First-principles data

With PBEsol, we obtain for adsorbed atomic C on the (111) surface of Ir in Fm-3m, no. 225 (C adsorbed mid-terrace on unreconstructed vicinal (332), coordinated to 1 terrace Ir, close-packed B-type steps (triangular microfacet), terrace width 12.5 Å, one C per 8.1 Å of step) a height relative to the unrelaxed terrace of 2.09 Å and a shortest carbon-iridium distance of 1.72 Å.
Calculations on the solute Ge on the (110) surface of Mo in Im-3m, no. 229 (unreconstructed vicinal (5 4 -1) surface, steps along [1-11], terrace width 11.5 Å, one Ge per 8.1 Å of step length, Ge adatom at a terrace site) with PBEsol yield a height relative to the unrelaxed terrace of 1.81 Å and a shortest germanium-molybdenum distance of 2.49 Å.
With PBEsol, we obtain for adsorbed atomic B on the (0001) surface of Ru in P63/mmc, no. 194 (unreconstructed, with the B step (close-packed, with a triangular microfacet), on the vicinal (01-19) surface with terraces 10.5 Å wide on average, between A and B steps in turn, one B per 8.1 Å of step, with B in the terrace's middle, in an fcc hollow, bonded to 3 Ru of the terrace) a height relative to the unrelaxed terrace of 1.21 Å and a shortest boron-ruthenium distance of 2.02 Å.
With PBEsol, we obtain for adsorbed atomic N on the (110) surface of RuAl in Pm-3m (unreconstructed, with the step along [1-11], on the vicinal (5 4 -1) surface with terraces 10.9 Å wide, one N per 10.3 Å of step, with N in the terrace's middle, bonded to 1 Ru of the terrace) a height relative to the unrelaxed terrace of 2.04 Å and a shortest nitrogen-ruthenium distance of 1.64 Å.